Calculated properties

We ran PBE0-D3(BJ)//ωB97X-D3(BJ) on In(C<sub>2</sub>H<sub>5</sub>)F<sub>2</sub> + Zn(C<sub>2</sub>H<sub>5</sub>)<sub>2</sub> → In(C<sub>2</sub>H<sub>5</sub>)<sub>2</sub>F + Zn(C<sub>2</sub>H<sub>5</sub>)F (gas-phase ligand exchange) (remark: not checked against measurements; the saddle lies below the separated products) and found that its ΔH‡ (298 K, singlet path, vs. separated reactants) is -44.9 kJ mol⁻¹. When SiH<sub>2</sub>I<sub>2</sub> + SiHCl<sub>3</sub> → SiH<sub>2</sub>ISiCl<sub>3</sub> + HI (silylation, gas phase) is calculated with r²SCAN-D4//ωB97X-D3(BJ) (remark: not checked against measurements), the ΔH‡ (298 K, singlet path, vs. separated reactants) is 207.3 kJ mol⁻¹. We ran ωB97M-V//ωB97X-D3(BJ) on the gas-phase protolysis RuF5 + CH3OH → Ru(CH3O)F4 + HF (remark: this method missed its lab check on activation energies; the saddle lies below the separated products) and found that its ΔH<sub>act</sub> at 298 K (quartet PES, separated reactants as zero) is -90.1 kJ mol⁻¹. When the gas-phase insertion TiCpCl3 + SiF2 → Ti(SiClF2)CpCl2 is calculated with r²SCAN-D4//ωB97X-D3(BJ) (remark: the same calculation in ωB97M-V missed its lab check on activation energies), the ΔH‡ (298 K, singlet path, vs. separated reactants) is -7.6 kJ mol⁻¹. We ran PW6B95-D3(BJ)//ωB97X-D3(BJ) on Ti(CH<sub>3</sub>)Cl<sub>3</sub> + SiCl<sub>4</sub> → TiCl<sub>4</sub> + SiCl<sub>3</sub>CH<sub>3</sub> (gas-phase ligand exchange) (remark: not checked against measurements) and found that its ΔH‡ (298 K, singlet path, vs. separated reactants) is 125.2 kJ mol⁻¹. When the gas-phase abstraction Cu(P(CH3)3)Cp + OH → Cu(P(CH2)(CH3)2)Cp + H2O is calculated with PBE0-D3(BJ)//ωB97X-D3(BJ) (remark: the same calculation in ωB97M-V missed its lab check on activation energies), the enthalpic barrier at 298 K from infinitely separated reactants along the doublet reaction path is -66.1 kJ mol⁻¹. When the gas-phase insertion NbH3Cp2 + SiF2 → NbH2(SiHF2)Cp2 is calculated with PW6B95-D3(BJ)//ωB97X-D3(BJ) (remark: the same calculation in ωB97M-V missed its lab check on activation energies), the ΔH‡ (298 K, singlet path, vs. separated reactants) is -23.8 kJ mol⁻¹. When the gas-phase formation of RuClI(CO)3 and HCl from RuCl2(CO)3 and HI by protonolysis is calculated with PBE0-D3(BJ)//ωB97X-D3(BJ) (remark: the same calculation in ωB97M-V missed its lab check on activation energies; the saddle lies below the separated products), the ΔH‡ (298 K, singlet path, vs. separated reactants) is -72.8 kJ mol⁻¹. When ScBr<sub>3</sub> + Si<sub>2</sub>Cl<sub>6</sub> → Sc(SiCl<sub>3</sub>)Br<sub>2</sub> + SiBrCl<sub>3</sub> (silylation, gas phase) is calculated with PBE0-D3(BJ)//ωB97X-D3(BJ) (remark: not checked against measurements; the saddle lies below the separated products), the ΔH‡ (298 K, singlet path, vs. separated reactants) is 61.4 kJ mol⁻¹. When the gas-phase abstraction Ru(C2H5)Cp(CO)2 + O → Ru(C2H4)Cp(CO)2 + OH is calculated with PBE0-D3(BJ)//ωB97X-D3(BJ) (remark: the same calculation in ωB97M-V missed its lab check on activation energies), the H(TS) − H(separated reactants) at 298 K on the triplet (S = 1) surface is -14.7 kJ mol⁻¹. When the gas-phase proton-transfer reaction Al(CH<sub>3</sub>)<sub>3</sub> + CH<sub>3</sub>SH → Al(CH<sub>3</sub>S)(CH<sub>3</sub>)<sub>2</sub> + CH<sub>4</sub> is calculated with PW6B95-D3(BJ)//ωB97X-D3(BJ) (remark: the same calculation in ωB97M-V missed its lab check on activation energies), the ΔH‡ (298 K, singlet path, vs. separated reactants) is 8.4 kJ mol⁻¹. We ran PW6B95-D3(BJ)//ωB97X-D3(BJ) on the gas-phase reaction Ru(CH<sub>2</sub>CHCH<sub>2</sub>)<sub>2</sub>(cod) + SiH<sub>2</sub>Cl<sub>2</sub> → Ru(CH<sub>2</sub>CHCH<sub>2</sub>)Cl(cod) + SiH<sub>2</sub>ClCH<sub>2</sub>CHCH<sub>2</sub> (cod: 1,5-cyclooctadiene) (remark: not checked against measurements; part of the path wasn't followed, so the barrier may be higher) and found that its ΔH‡ (298 K, singlet path, vs. separated reactants) is 126.9 kJ mol⁻¹. When the gas-phase oxidative addition Ir(EtCp)(CO) + CH4 → IrH(EtCp)(CH3)(CO) is calculated with PW6B95-D3(BJ)//ωB97X-D3(BJ) (remark: the same calculation in ωB97M-V missed its lab check on activation energies; strong spin-orbit coupling is left out), the H(TS) − H(separated reactants) at 298 K on the triplet (S = 1) surface is 145.9 kJ mol⁻¹. We ran PBE0-D3(BJ)//ωB97X-D3(BJ) on the gas-phase protolysis GeH4 + H2O2 → GeH3OOH + H2 (remark: the same calculation in ωB97M-V missed its lab check on activation energies) and found that its ΔH‡ (298 K, singlet path, vs. separated reactants) is 164.5 kJ mol⁻¹. When the gas-phase proton-transfer reaction GeCl<sub>2</sub>I<sub>2</sub> + HI → GeClI<sub>3</sub> + HCl is calculated with PW6B95-D3(BJ)//ωB97X-D3(BJ) (remark: the same calculation in ωB97M-V missed its lab check on activation energies), the ΔH‡ (298 K, singlet path, vs. separated reactants) is 121.4 kJ mol⁻¹. We ran r²SCAN-D4//ωB97X-D3(BJ) on the gas-phase protolysis RuCp2 + CH3C(O)OH → Ru(CH3C(O)O)Cp + CpH (remark: the same calculation in ωB97M-V missed its lab check on activation energies; the saddle lies below the separated products) and found that its ΔH‡ (298 K, singlet path, vs. separated reactants) is 177.0 kJ mol⁻¹. We ran PW6B95-D3(BJ)//ωB97X-D3(BJ) on the gas-phase ligand exchange Nb(C2H5)F4 + Zn(C2H5)2 → Nb(C2H5)2F3 + Zn(C2H5)F (remark: not checked against measurements; the saddle lies below the separated products) and found that its ΔH‡ (298 K, singlet path, vs. separated reactants) is -14.5 kJ mol⁻¹. We ran r²SCAN-D4//ωB97X-D3(BJ) on the gas-phase protolysis In(CH3O)(CH3)2 + CH3OH → In(CH3O)2(CH3) + CH4 (remark: the same calculation in ωB97M-V missed its lab check on activation energies) and found that its ΔH‡ (298 K, singlet path, vs. separated reactants) is 34.3 kJ mol⁻¹. When the gas-phase protolysis Ga(C2H5)2F + HF → Ga(C2H5)F2 + C2H6 is calculated with CCSD(T)//ωB97X-D3(BJ) (remark: the same calculation in ωB97M-V missed its lab check on activation energies; its basis overbinds saddles with such heavy atoms, so the barrier is probably too low), the ΔH‡ (298 K, singlet path, vs. separated reactants) is 31.4 kJ mol⁻¹. When the gas-phase reaction Zn(C2H5)2 → ZnH(C2H5) + C2H4 is calculated with PBE0-D3(BJ) (remark: the same calculation in ωB97M-V missed its lab check on main-group barriers), the ΔH‡(298 K), single step is 183.7 kJ mol⁻¹ and the single-step activation entropy at 298 K and 1 bar is -15 J/(mol K). When TaHF<sub>4</sub> + SiH<sub>4</sub> → TaH<sub>2</sub>F<sub>3</sub> + SiH<sub>3</sub>F (gas-phase ligand exchange) is calculated with PBE0-D3(BJ)//ωB97X-D3(BJ) (remark: not checked against measurements), the ΔH‡ (298 K, singlet path, vs. separated reactants) is 77.6 kJ mol⁻¹. When the gas-phase oxidative addition RhCp(CO) + HF → RhHCpF(CO) is calculated with ωB97M-V//ωB97X-D3(BJ) (remark: this method missed its lab check on activation energies), the ΔH‡ (298 K, singlet path, vs. separated reactants) is 9.6 kJ mol⁻¹. We ran PW6B95-D3(BJ)//ωB97X-D3(BJ) on the gas-phase proton-transfer reaction TaF<sub>3</sub>I<sub>2</sub> + HI → TaF<sub>2</sub>I<sub>3</sub> + HF (remark: the same calculation in ωB97M-V missed its lab check on activation energies) and found that its ΔH‡ (298 K, singlet path, vs. separated reactants) is 34.8 kJ mol⁻¹. We ran r²SCAN-D4//ωB97X-D3(BJ) on the gas-phase reaction Cu(iPr-amd) + O → Cu(CH<sub>3</sub>CH(CH<sub>3</sub>)NC(CH<sub>2</sub>)NCH(CH<sub>3</sub>)CH<sub>3</sub>) + OH (iPr-amd: N,N'-diisopropylacetamidinate) (remark: the same calculation in ωB97M-V missed its lab check on activation energies; the saddle lies below the separated products) and found that its H(TS) − H(separated reactants) at 298 K on the triplet (S = 1) surface is -215.8 kJ mol⁻¹. We ran ωB97M-V//ωB97X-D3(BJ) on the gas-phase proton-transfer reaction NbF<sub>5</sub> + CH<sub>3</sub>SH → Nb(CH<sub>3</sub>S)F<sub>4</sub> + HF (remark: this method missed its lab check on activation energies; the saddle lies below the separated products) and found that its ΔH‡ (298 K, singlet path, vs. separated reactants) is 34.2 kJ mol⁻¹. When the gas-phase formation of WBr2Cl3 and HBr from WBr3Cl2 and HCl by protonolysis is calculated with r²SCAN-D4//ωB97X-D3(BJ) (remark: the same calculation in ωB97M-V missed its lab check on activation energies; the saddle lies below the separated products; strong spin-orbit coupling is left out), the enthalpic barrier at 298 K from infinitely separated reactants along the doublet reaction path is -4.8 kJ mol⁻¹. We ran PBE0-D3(BJ)//ωB97X-D3(BJ) on the gas-phase proton-transfer reaction WO<sub>2</sub>(OH)Cl + H<sub>2</sub>O → WO<sub>2</sub>(OH)<sub>2</sub> + HCl (remark: the same calculation in ωB97M-V missed its lab check on activation energies) and found that its ΔH‡ (298 K, singlet path, vs. separated reactants) is 32.8 kJ mol⁻¹. When TaHBr<sub>4</sub> + SiH<sub>4</sub> → TaH<sub>2</sub>Br<sub>3</sub> + SiH<sub>3</sub>Br (gas-phase ligand exchange) is calculated with CCSD(T)//ωB97X-D3(BJ) (remark: not checked against measurements; its basis overbinds saddles with such heavy atoms, so the barrier is probably too low), the ΔH‡ (298 K, singlet path, vs. separated reactants) is 79.9 kJ mol⁻¹. We ran PW6B95-D3(BJ)//ωB97X-D3(BJ) on the gas-phase proton-transfer reaction HfCl<sub>4</sub> + PH<sub>3</sub> → Hf(PH<sub>2</sub>)Cl<sub>3</sub> + HCl (remark: the same calculation in ωB97M-V missed its lab check on activation energies) and found that its ΔH‡ (298 K, singlet path, vs. separated reactants) is 142.9 kJ mol⁻¹. We ran r²SCAN-D4//ωB97X-D3(BJ) on the gas-phase reaction Si(CH3)3(NHSi(CH3)3) + Si(NH2)(OSiH3)3 → Si(CH3)3(NH2) + Si(CH3)3(NHSi(OSiH3)3) (second reactant: a molecular model of an amino group on oxide; surface modeled: silicon oxynitride) (remark: not checked against measurements) and found that its ΔH‡ (298 K, singlet path, vs. separated reactants) is 94.0 kJ mol⁻¹. We ran CCSD(T)//ωB97X-D3(BJ) on the protolysis reaction TiF<sub>4</sub>(g) + CH<sub>3</sub>C(O)OH(g) → Ti(CH<sub>3</sub>C(O)O)F<sub>3</sub>(g) + HF(g) (remark: the same calculation in ωB97M-V missed its lab check on activation energies; the saddle lies below the separated products; its basis overbinds saddles with such heavy atoms, so the barrier is probably too low) and found that its ΔH‡ (298 K, singlet path, vs. separated reactants) is 7.6 kJ mol⁻¹. We ran PW6B95-D3(BJ)//ωB97X-D3(BJ) on the gas-phase abstraction reaction of Ta(CH<sub>3</sub>)<sub>3</sub>Cl<sub>2</sub> with OH to give Ta(CH<sub>2</sub>)(CH<sub>3</sub>)<sub>2</sub>Cl<sub>2</sub> and H<sub>2</sub>O (remark: the same calculation in ωB97M-V missed its lab check on activation energies) and found that its enthalpic barrier at 298 K from infinitely separated reactants along the doublet reaction path is -33.6 kJ mol⁻¹.